## In2GaAlTe4 in I-42m, (100) surface, 8.3 Å film
r2SCAN meta-GGA results
IP: 5.4 eV

## trigonal InSiTe3 in P-31m, Mo_Te center, 1 in 18
RS-DDH results
largest atomic spin magnetic moment: 1.666 μ_B

## tetragonal zinc monoxide (ZnO) in I4cm, Mg_Zn center, 1 in 16
r2SCAN+rVV10 results
theoretical maximum bandgap in the neighbourhood of the Fermi energy: 1.434 eV
theoretical occupied-unoccupied gap: 1.434 eV
experimental value: undoped ZnO (wurtzite, P63mc): band gap = 3.37 eV (bulk)

## rhombohedral Al2In3N4As in R3m
r2SCAN meta-GGA results
ΔHf: -0.4 eV per atom

## CsCl-type PdCa, (110) face, 7.4 Å film
r2SCAN+D3(BJ)-ATM results
work function Φ: 3.2 eV

## brookite titanium(IV) oxide, (010) face, 9.2 Å film
HSE06 hybrid DFT results
E_vac − E_CBM: 4.9 eV
experimental value: TiO2 (rutile, P42/mnm): electron affinity = 3.9 eV (approximate)

## tetragonal Al3Rh in P4_2/mnm, Ge_Al center (2-fold site), 1 in 24
HSE06 hybrid DFT results
remark: doubtful
energy of substitution: 1.0 eV

## monoclinic Pt8Ca3Sr in Cm, Ba_Ca center (next to 1 Ca, 12 Pt and 3 Sr), 1 in 9
r2SCAN meta-GGA results
average DOS within approximately ±0.4 eV of the Fermi level: 0.522 states/eV per atom

## monoclinic LiSiGeAs3 in Cc
GGA-PBEsol results
average DOS within approximately ±0.4 eV of the Fermi level: 0.112 states/eV per atom
Voigt–Reuss–Hill shear modulus: 22.91 GPa
polycrystalline Young's modulus (Hill): 59.63 GPa
maximum phonon frequency at Γ (simulation cell): 427.9 cm-1
mixing enthalpy with respect to Imm2 LiGe2As3 and Imm2 LiSi2As3: -1.741 meV atom⁻¹
Poisson's ratio νH in the Hill approximation: 0.301

## CaMg2S3 in Immm
HSE06 hybrid DFT results
ΔHf: -1.8 eV per atom

## trigonal Al4In2N5As in P3m1, neutral Al_i center, 48-atom cell, from the pure elements
DFT-LDA results
remark: doubtful: it includes the strain energy of another functional's geometry
E_form: 2.7 eV

## monoclinic AgNCO in P2_1/m, Cl_O center, 1 in 8
optB88-vdW results
remark: doubtful: it includes the strain energy of another functional's geometry
energy of substitution: 0.4 eV

## hexagonal Sn2Al3RuSc3 in P-62m, (10-10) face, 12.0 Å film
vdW-DF-cx results
work function Φ: 3.2 eV

## monoclinic Pb2HgMgS2Se2 in P2/m
GGA-PBEsol results
Voigt–Reuss–Hill shear modulus: 22.20 GPa
polycrystalline Young's modulus (Hill): 59.46 GPa
Poisson's ratio νH in the Hill approximation: 0.339
speed of sound (longitudinal, polycrystalline): 3.475 km/s
aggregate shear-wave velocity VS: 1.716 km/s
Debye temperature from elastic constants: 199.6 K

## Mn2Cl2BrI in Cm
SOGGA results
largest atomic spin magnetic moment: 4.415 μ_B

## trigonal Sn5Ge4Si3 in P3m1, Bi_Si center (next to 3 Ge and 1 Sn), 1 in 9
GGA-PBEsol results
remark: doubtful
total spin magnetic moment of the cell: 0.284 μ_B
largest atomic spin magnetic moment: 0.008 μ_B

## rhombohedral Al4Ir2Mn in R-3m, (0001) face, 6.7 Å film
r2SCAN meta-GGA results
E_surf: 1.8 J/m²

## monoclinic MoSi2O6 in C2/c, neutral Si_Mo center, 36-atom cell
HSE06 hybrid DFT results
average DOS within approximately ±0.4 eV of the Fermi level: 0.046 states/eV per atom

## tetragonal NbTa4C4 in I4/m, (001) face, 8.9 Å film
DFT-LDA results
work function Φ: 3.8 eV

## orthorhombic VTaGe in Pnma, (010) face, 6.8 Å film
MACE-MPA-0 (machine-learned potential) results
E_surf: 2.2 J/m²

## monoclinic Zn3Mg2O5 in Cm, Mn_Zn center (site 1 of 2), 1 in 9
optB88-vdW results
remark: doubtful: it includes the strain energy of another functional's geometry
energy of substitution: 0.3 eV

## orthorhombic GaIn5P5Sb in Pmm2, neutral V_In center (site 2 of 5), 24-atom cell
HSE06 hybrid DFT results
remark: doubtful
total spin magnetic moment of the cell: 0.000 μ_B
largest atomic spin magnetic moment: 0.000 μ_B

## trigonal CdPb5Se3Te3 in P3m1, S_Te center (site 3 of 3), 1 in 12
r2SCAN+SOC results
remark: doubtful: it includes the strain energy of another functional's geometry
energy of substitution: -0.2 eV

## tetragonal IrRuBaAs2 in I-4m2, (100) face, 8.2 Å film
GGA-PBEsol results
average DOS within approximately ±0.2 eV of the Fermi level: 0.642 states/eV per atom